Computed values

PBE0-D3(BJ)//ωB97X-D3(BJ) gives the gas-phase dissociative ionization e⁻ + Mg(thd) → Mg⁺ + thd + 2 e⁻ (thd: 2,2,6,6-tetramethyl-3,5-heptanedionato) (remark: not checked against measurements) a thermodynamic threshold energy at 0 K of 11.00 eV.
HSE06-D3(BJ)//r²SCAN+rVV10 gives the reaction Ge2H6(g) → Ge2H5* + H* (dissociative adsorption; Ge2H5 goes to the Ge atom and H to the Si atom) at the two atoms of one dimer (bare Si and bare Ge) on otherwise H-covered Si(001) with a (2×1) reconstruction (2.36 nm² surface cell) (remark: not checked against measurements) an adsorption energy before reaction (negative if bound) of -0.71 eV and a ΔE_rxn from the separated reactants to the product of -2.60 eV.
r²SCAN with semicore states predicts that a Zn atom (bonded to 5 O at 1.88 to 2.47 Å) in amorphous InGaZnO4 of low density (5.53 g/cm³) (defect-free, quenched sample 3) (remark: such values missed their lab check; a learned potential made the glass) has a ⁶⁷Zn quadrupolar coupling constant C_Q of 21.5 MHz.
HISS gives substitutional N on the O site in amorphous Ga-Zn-O (Ga:Zn = 1:2) (O site, original bond lengths 1.82 Å (Ga), 1.92 Å (Zn), 1.99 Å (Zn)) (remark: a learned potential made the glass; not checked against measurements, and a related check on crystals missed; a single hole may be bound too weakly; one site in one model) an effective correlation energy U of 1.38 eV.
ωB97M-V//ωB97X-D3(BJ) predicts that gaseous BF2(OH) (name: difluoro(hydroxy)borane) (remark: not checked against measurements) has an IE_v of 13.85 eV and an adiabatic ionization potential of 12.87 eV.
ωB97X-D3(BJ) gives gaseous In(SH)⁺ (doublet, cation of: (sulfanyl)indium) a zero-point energy of 0.221 eV.
a collision-limit estimate on PBE0-D3(BJ) gives the gas-phase reaction BiMe2(CF3) → BiMe2 + CF3 (remark: not checked against measurements) a maximum possible log10 k∞ at 200 °C, k∞ in s⁻¹ of -4.6, a maximum possible log10 k∞ at 300 °C, k∞ in s⁻¹ of -0.6 and a maximum possible log10 k∞ at 400 °C, k∞ in s⁻¹ of 2.3.
HSE06 ΔSCF on r²SCAN+rVV10 geometries gives a Si atom (bonded to 2 C and 2 N) of intact adsorbed SiMe2(NMe2)2 on clean α-Al2O3(0001) surface (adsorbed at a surface density of 0.73 × 10¹⁴ per cm²) (remark: its lab check passed, but had no case like this; at best metastable, as a reacted form is lower) a Si 2p3/2 core-level binding energy (CLBE, from the surface's pre-adsorption vacuum level, aligned to one measured peak) of 107.54 eV.